Computed values

AM05 gives body-centered cubic Na an isotropic shear modulus of 2.78 GPa, an isotropic Young's modulus of 7.40 GPa, an isotropic Poisson's ratio of 0.334, an elastic constant C11 of 8.4 GPa, an elastic constant C12 of 6.9 GPa and an elastic constant C13 of 6.9 GPa. In experiments on it, the shear modulus is 2.53 GPa, the Young's modulus is 6.8 GPa (bcc), the Poisson's ratio is 0.315, the C11 is 7 GPa (single crystal, 300 K) and the C12 is 6.2 GPa (300 K).